At the HSE06 hybrid DFT level, B on Si's site next to B on Si's site in 4H-SiC [P63mc] (4H polytype, charge -1, spin 1/2, on the hexagonal site of Si and the hexagonal site of Si, about C1 symmetry, nucleus: C with 1 B at 1.67 Å and 2 Si at 1.87 Å, with the most spin) shows an isotropic ¹³C hyperfine coupling a of 69.4 MHz, an axial ¹³C hyperfine coupling b (A∥ = a + 2b) of 53.4 MHz, a net spin on the atom (in its Voronoi cell) of 0.596 electrons, a net s spin on the atom (in its PAW sphere) of 0.020 electrons and a net p spin on the atom (in its PAW sphere) of 0.300 electrons.